First-principles data

| compound | space group | case | method | result |
|---|---|---|---|---|
| Ru9Ir7 | No. 156 | Pd atom occupying a Ru lattice site (site 7 of 9), 11.1% Pd-doped | vdW-DF-cx | density of states within about 0.4 eV of the Fermi level 0.982 states/eV per atom |
| L12 AuCu3 | Pm-3m | Ru substituting for Cu, 1 in 24 | r²SCAN | density of states within about 0.4 eV of the Fermi level 0.346 states/eV per atom |
| Hf4InSn | P4/mcc | Ta substituting for Hf, 1 in 16 | HSE06 | density of states within about 0.4 eV of the Fermi level 0.444 states/eV per atom |
| ordered Mg0.5Zn0.5La | No. 225 | neutral vacancy on the Mg sublattice, 32 atoms per supercell | PBEsol | density of states within about 0.4 eV of the Fermi level 1.014 states/eV per atom |
| NiPtAg4Cu10 | No. 6 | - | r²SCAN | density of states within about 0.4 eV of the Fermi level 0.371 states/eV per atom; energy of mixing from NiAg2Cu5 and PtAg2Cu5 in the R3m structure -11.09 meV/atom |
| Mg15Mn | No. 187 | Cd atom occupying a Mg lattice site (site 2 of 5), 1-in-30 replacement | HISS | density of states within about 0.4 eV of the Fermi level 0.316 states/eV per atom; spin polarisation near the Fermi level -4.38 %; net spin moment of the cell 8.981 μB; largest spin moment on one atom 4.728 μB |
| HfTa2Nb3N6 | No. 187 | C atom occupying a N lattice site (next to 6 Nb), 1-in-24 replacement | PBEsol | density of states within about 0.4 eV of the Fermi level 0.257 states/eV per atom |
| Ca2Pt4Al3Si | P-4m2 | neutral Al-on-Pt antisite (site 1 of 3), 30-atom cell | r²SCAN | density of states within about 0.4 eV of the Fermi level 0.442 states/eV per atom |
| Ca6Pt5Ag | No. 65 | - | r²SCAN | density of states within about 0.4 eV of the Fermi level 0.228 states/eV per atom |
| ScMnSi | No. 62 | - | PBEsol | density of states within about 0.4 eV of the Fermi level 0.871 states/eV per atom; spin polarisation near the Fermi level -14.34 %; largest spin moment on one atom 1.559 μB |
| FeCoAs | No. 157 | Ir atom occupying a Co lattice site, 1-in-9 replacement | optB88-vdW | density of states within about 0.4 eV of the Fermi level 0.925 states/eV per atom; spin polarisation near the Fermi level -57.13 %; net spin moment of the cell 19.72 μB; largest spin moment on one atom 2.195 μB |
| C40 niobium disilicide | - | - | SCAN | density of states within about 0.4 eV of the Fermi level 0.308 states/eV per atom |
| VW5Mo6 | Immm | neutral V-on-Mo antisite (next to 1 V and 7 W), 24-atom cell | MS0 | density of states within about 0.4 eV of the Fermi level 0.478 states/eV per atom |
| Zr8Ti15VMo8 | No. 107 | - | r²SCAN | density of states within about 0.4 eV of the Fermi level 1.337 states/eV per atom |
| Ta2Sn3Se10 | No. 164 | - | LDA | density of states within about 0.4 eV of the Fermi level 0.294 states/eV per atom |
| YPdZn | No. 157 | - | optPBE-vdW | density of states within about 0.4 eV of the Fermi level 0.669 states/eV per atom |